Computed values

When Cu on Ti's site in anatase TiO2 (I41/amd) (charge 0, spin 3/2, about C2v symmetry, nucleus: Ti with 6 O at 1.88 to 1.98 Å, 3.75 Å from the atom with the most spin, mean of 2 alike) is calculated with r²SCAN on HSE06 geometries (remark: not checked against measurements; a lower, rearranged state exists), the ⁴⁷Ti quadrupolar coupling constant is -7.58 MHz.